Simulation summary

Pb2TiSnO6 (P4/mmm) was studied in PBEsol, where its elastic modulus C$_{13}$ equals 112.3 GPa, its elastic modulus C$_{33}$ equals 293.7 GPa and its elastic modulus C$_{44}$ equals 87.98 GPa.
Within PBEsol+D3(BJ), the strontium tin oxide SrSnO$_3$ (No. 186) is found to have a calculated energy gap of 2.4 eV. In experiments on SrSnO3 (orthorhombic, Pnma), the optical gap is 3.88 eV (powder, UV-Vis reflectance).
Si$_8$CGe$_7$ (No. 5) was studied in GFN1-xTB (tight binding), where its CBM effective mass equals 0.22 m0.
Within PET-OMAD-S (machine-learned potential), Ti$_3$HfCN$_3$ (No. 160) is found to have a Hill shear modulus of 165.6 GPa, a VRH Young's modulus of 406.9 GPa, an elastic modulus C$_{11}$ of 453.4 GPa, an elastic modulus C$_{12}$ of 120.5 GPa, an elastic modulus C$_{13}$ of 165.8 GPa and an elastic modulus C$_{33}$ of 435.8 GPa.
Within PBEsol, NiS (Cmc21) (on the lattice of MnS) is found to have a N(E) within ~0.4 eV of E$_F$ of 1.346 states/eV per atom.
Within vdW-DF-cx, zinc-blende MgSe (F-43m) is found to have an E$_{form}$ of -1.3 eV per atom. Experiment gives MgSe (phase not stated) a formation enthalpy of -272.9 kJ/mol.
ordered In$_{0.5}$Ga$_{0.5}$Se (No. 187) was studied in LDA, where its calculated energy gap equals 0.4 eV.
Within WC, intermetallic TiTaRuCo$_5$ (No. 25) is found to have a N(E) within ~0.2 eV of E$_F$ of 1.167 states/eV per atom.
ordered WS$_{0.75}$Se$_{1.25}$ (No. 156) (-1% biaxial strain in the (0001) plane) was studied in GFN1-xTB (tight binding), where its CBM effective mass equals 0.67 m0.
LuSbBi (No. 5) was studied in PBEsol, where its average distance from the Bi site to its first coordination shell equals 3.147 Å.
Within optB86b-vdW, the lithium osmium iron nitride Li$_2$OsFeN$_6$ (No. 148) (at 8 GPa) is found to have a calculated energy gap of 0.0 eV.
Mg$_2$Cd$_4$S$_3$Se$_3$ (No. 156) was studied in r²SCAN, where its CBM effective mass equals 0.18 m0.
Ni$_3$SiC (No. 63) was studied in PBE, where its cell volume per atom equals 10 A^3/atom.
Within MACE-MPA-0 (machine-learned potential), the hafnium titanium niobium nitride HfTi$_4$Nb$_2$N$_7$ (No. 160) is found to have an E$_{form}$ of -1.6 eV per atom.
Within LDA, ordered AlP$_{0.75}$As$_{0.25}$ (No. 25) is found to have an E$_{form}$ of -0.6 eV per atom.
Within LDA, ordered BaZr$_{0.5}$Ti$_{0.5}$O$_3$ (No. 225) is found to have a calculated minimum direct band gap of 2.385 eV.